{"formula": "monoclinic RuPS", "sg": "P21/c", "xc": "PET-OMAD-S (machine-learned potential)", "formation energy from the elements [eV/atom]": -0.7}
{"formula": "orthorhombic AgAuCa4N2", "sg": "Amm2", "case": "(010) slab, 7.0 Å thick", "xc": "HSE", "remark": "doubtful: it includes the strain energy of another functional's geometry", "surface energy per unit area [J m-2]": 1.1}
{"formula": "AgBSe2", "case": "Ga_B center in a sheet, sublattice concentration 1/8", "xc": "r²SCAN+D3(BJ)", "computed largest gap near EF [eV]": 1.894, "computed HOMO-LUMO gap [eV]": 1.894}
{"formula": "cubic TiKCs2F6", "sg": "Fm-3m", "case": "neutral Cu_i center, periodic cell with 30 atoms", "xc": "GGA-PBEsol", "D(E) averaged from about 0.4 eV below to about 0.4 eV above EF [states/eV per atom]": 0.346, "highest spin magnetic moment among all atomic sites [μB]": 0.626}